DFT results

## Au3Mg2Zn in No. 164
DFT-PBEsol results
B_0: 106 GPa

## Be2I3Br in No. 8
PBE+D3(BJ) results
B_0: 9 GPa

## PtPd5Si3 in No. 38
MACE-MPA-0 (machine-learned potential) results
B_0: 183 GPa

## Ga2Al2Sb3As in Fmm2
DFT-PBEsol results
B_0: 57 GPa